* yttrium indium copper oxide (Y₃InCu₄O₈) (space group R-3m): HSE (remark: doubtful: it includes the strain energy of another functional's geometry) energy of mixing from YCuO2 and InCuO2 in the R-3m structure 19.56 meV/atom